Computed values

* CoNi2 (100) surface (space group C2/m), 12.0 Å film: MEAM (force field) γ_surf 1.70 J/m2
* chromium monoantimonide (CrSb), (10-10)-oriented film, about 10 Å thick, with As for the outermost Sb: DFT-PBEsol magnetic moment per atom 1.51 μ_B/atom
* caesium hexachlorogermanate (Cs2GeCl6) (space group Fm-3m), (111) face, 17.7 Å film: DFT-r2SCAN EA 4.17 eV
* dimanganese boride (Mn2B) (space group I4/mcm), (101) face, 6.4 Å film: DFT-PBE (remark: doubtful) D(E) averaged from about 0.2 eV below to about 0.2 eV above E_F 1.332 states/eV per atom